Simulation summary

Calculations on InB2N2P (I-4m2) with DFT (PBEsol) yield a GH of 118.1 GPa, a modulus of elasticity (Hill average) of 293.1 GPa, a stiffness matrix element C11 of 361.3 GPa, a stiffness matrix element C12 of 48.70 GPa, a stiffness matrix element C13 of 127.7 GPa and a stiffness matrix element C33 of 380.6 GPa.